Calculated properties

Q: What does harmonic transition-state theory on r²SCAN+rVV10//rev-vdW-DF2 give for the reaction TiHNCl* → TiNCl* + H* on N/Ti-terminated TiN(100) (remark: the same calculation in rev-vdW-DF2 missed its lab check on barriers)?
A: The log10 of the forward rate constant in s⁻¹ (200 °C) is -4.8, the log10 of the forward rate constant in s⁻¹ (300 °C) is -1.6, the log10 of the forward rate constant in s⁻¹ (400 °C) is 0.6 and the log10 of the backward rate constant in s⁻¹ (300 °C, per site at unit coverages) is 7.2.

Q: What does harmonic transition-state theory on RPBE//rev-vdW-DF2 give for SiClN(CH3)2* → SiN(CH3)2* + Cl* on Ni/Si-terminated NiSi(111) (remark: the surface itself rearranges)?
A: The log10 of the forward rate constant in s⁻¹ (200 °C) is 5.7, the log10 of the forward rate constant in s⁻¹ (300 °C) is 7.0 and the log10 of the forward rate constant in s⁻¹ (400 °C) is 7.8.

Task: estimate the harmonic transition-state theory on RPBE//rev-vdW-DF2 result for cleavage of H from the cyclic adsorbate cyclo[C(C(CH2)2)CH(O)CHC(CH2)CHCH]*, leaving cyclo[C(C(CH2)2)CH(O)CHC(CH)CHCH]* and H*, on Ru(0001).
Answer: log10 of the forward rate constant in s⁻¹ (200 °C) 2.8, log10 of the forward rate constant in s⁻¹ (300 °C) 4.7, log10 of the forward rate constant in s⁻¹ (400 °C) 6.0 and log10 of the backward rate constant in s⁻¹ (300 °C, per site at unit coverages) 8.0

Q: What does harmonic transition-state theory on rev-vdW-DF2 give for the reaction Mo(C2H5)Cp2Cl* → MoCp2Cl* + C2H5* on Mo(110) (remark: this method missed its lab check on barriers; a lower path, on which other bonds change too, may exist)?
A: The log10 of the forward rate constant in s⁻¹ (200 °C) is 4.7, the log10 of the forward rate constant in s⁻¹ (300 °C) is 6.2, the log10 of the forward rate constant in s⁻¹ (400 °C) is 7.2 and the log10 of the backward rate constant in s⁻¹ (300 °C, per site at unit coverages) is 1.0.